First-principles data

Task: estimate the RPBE on r2SCAN+rVV10 geometries result for Cs adatom on a free-standing h-BN monolayer with a 21.8° 5-7 grain boundary with B-B bonds (remark: not checked against measurements).
Answer: ΔE‡ for downward passage through the sheet, relative to the landing site on the upper face 9.21 eV and out-of-plane diffusion barrier across the sheet from the bottom side, from the landing site 9.17 eV

Task: estimate the ωB97M-V//ωB97X-D3(BJ) result for loss of F⁻ from gaseous SrF⁻ leaving a neutral Sr atom (remark: not checked against measurements).
Answer: dissociation energy at 0 K 2.99 eV

Q: What does PBEsol + Boltzmann transport give for Al?
A: The resistivity due to electron-phonon scattering at 295 K is 2.34 micro-ohm cm, the resistivity due to electron-phonon scattering at 373 K is 3.07 micro-ohm cm and the resistivity due to electron-phonon scattering at 673 K is 5.75 micro-ohm cm.

Q: What does detailed balance with unit sticking on RPBE//rev-vdW-DF2 give for Al(CH<sub>3</sub>)Br<sub>2</sub>* on Al-terminated Al<sub>3</sub>Ta(110) (remark: the same calculation in rev-vdW-DF2 missed its lab check on binding energies)?
A: The common logarithm of the desorption rate coefficient k<sub>des</sub> in s⁻¹ at 200 °C is 5.4, the common logarithm of the desorption rate coefficient k<sub>des</sub> in s⁻¹ at 300 °C is 7.4 and the common logarithm of the desorption rate coefficient k<sub>des</sub> in s⁻¹ at 400 °C is 8.8.

Task: estimate the BEEF-vdW on rev-vdW-DF2 geometries result for an ordered monolayer of the phosphonic acid C6H6F9O3P (R-PO(OH)2 → RPO3H* + ½ H2, R = 1H,1H,2H,2H-perfluorohexyl) on bare Mo(110) substrate (2.38 molecules per nm², 1 per cell) (remark: not checked against measurements).
Answer: ΔE<sub>rxn</sub> per molecule (vs uncoated surface + gas, negative if favourable) -2.73 eV and bare-surface work function Φ<sub>0</sub> 4.79 eV

Q: What does r2SCAN-D4//ωB97X-D3(BJ) give for gaseous CF⁻ (triplet, anion of: carbon monofluoride) (remark: the singlet is spin-contaminated, so the true gap is probably about twice this)?
A: The electronic energy difference (singlet minus triplet) is 0.31 eV.

Q: What does dielectric-dependent range-separated hybrid r2SCAN give for a single Cu atom adsorbed on a suspended 2H-MoSe<sub>2</sub> monolayer (remark: the defect holds the carrier little better than the perfect sheet does; a charge is only barely stable; such values missed their lab check)?
A: The E(0/−) - E<sub>VBM</sub> is 2.41 eV, the E<sub>CBM</sub> - E(0/−) is 0.03 eV and the ε(0/-1) − E<sub>vac</sub> is -3.58 eV.

Task: estimate the B3LYP-D4/C-PCM result for the third transition state in the aqueous cleavage of the Si-O bond of Si(OH)3-OGe(OH)3 (a cluster model of SiGe's oxide) by HF with H3O⁺ (3 further explicit waters, etchant at 1 mol/L, its parts already together, associative path; at this point: Si-O breaks).
Answer: r(Si–O_leaving) 2.299 Å and unsigned wavenumber of the imaginary mode 112 cm⁻¹

Task: estimate the rev-vdW-DF2 result for SiClCH3* → CH3* + SiCl* on Ru(0001).
Answer: C–Si distance in the transition state, breaking bond 2.30 Å, magnitude of the imaginary vibrational wavenumber at the saddle point, slab kept rigid 179 cm⁻¹, net Bader charge of the adsorbate at the transition state 0.25 e and ΔZPE‡ (forward) -0.04 eV

Q: What does PBE0-D3(BJ) give for the gas-phase reaction Ga(iPr-amd) + H2O → Ga(OH) + HiPr-amd (iPr-amd: N,N'-diisopropylacetamidinato) (remark: not checked against measurements)?
A: The reaction enthalpy ΔH<sub>r</sub> at T = 298 K is -4.0 kJ mol⁻¹ and the molar reaction entropy Δ_rS_m at 298 K and 1 bar is 13 J/(mol K).

Task: estimate the HSE06 + Boltzmann transport with a constant mean free path result for La<sub>3</sub>Ni<sub>4</sub>Ga<sub>2</sub> (space group C2/m) (r2SCAN structure, axes b < c < a) (remark: not checked against measurements).
Answer: transverse orbital magnetoresistance Δρ/ρ at Bλ = 100 T nm (averaged over three axes) 3.3 %, transverse orbital magnetoresistance Δρ/ρ at Bλ = 1000 T nm (averaged over three axes) 76 %, longitudinal orbital magnetoresistance Δρ/ρ at Bℓ = 100 T nm, averaged over three axes 1.6 % and longitudinal orbital magnetoresistance Δρ/ρ at Bℓ = 1000 T nm, averaged over three axes 26 %

Task: estimate the DFT-HSE06 result for Pb<sub>Al</sub> in AlN (charge +1) (remark: from a small supercell, whose images affect the defect strongly).
Answer: on-site force constant of Pb along the softest direction 23.6 eV/Å², on-site IFC of Pb (intermediate axis) 25.7 eV/Å² and on-site IFC of Pb (stiffest axis) 25.7 eV/Å²

Q: What does PBE0-D3(BJ) give for the gas-phase reaction In(nacnac)3 → In(nacnac)2 + nacnac (nacnac: N,N'-dimethyl-2,4-pentanediiminato) (remark: not checked against measurements)?
A: The BDE_298 is 328.6 kJ mol⁻¹ and the molar reaction entropy Δ_rS_m at 298 K and 1 bar is 258 J/(mol K).

Task: estimate the r2SCAN+rVV10 result for the reaction O-H* + Mo(C6H6)2 → O-Mo(C6H6)(C6H6·H)* on hydroxylated m-ZrO<sub>2</sub>(-111) surface (4.5 bridging OH/nm²) (1.33 nm² cell) (remark: not checked against measurements; a structure isn't fully relaxed).
Answer: ΔE<sub>r</sub> for forming the adsorbed products from the non-interacting reactants -0.12 eV

Task: estimate the binary-encounter-Bethe (BEB) theory on Hartree-Fock orbitals with an ωB97M-V threshold result for gaseous Si(OH)(OtBu)3 (name: tris(tert-butoxy)(hydroxy)silane) (remark: not checked against measurements).
Answer: total electron-impact ionization cross section at the peak 38.8 Å² and electron energy at the ionization cross section maximum 82 eV

Task: estimate the ωB97M-V//PBE0-D3(BJ) result for the gas-phase reaction SiMe2(NMe2)2 + NH3 → SiMe2(NH2)(NMe2) + HNMe2 (remark: not checked against measurements).
Answer: reaction enthalpy ΔH<sub>r</sub> at T = 298 K 4.2 kJ mol⁻¹, reaction Gibbs free energy at 298 K and 1 bar -5 kJ mol⁻¹, reaction Gibbs free energy at 500 K and 1 bar -13 kJ mol⁻¹ and reaction Gibbs free energy at 700 K and 1 bar -21 kJ mol⁻¹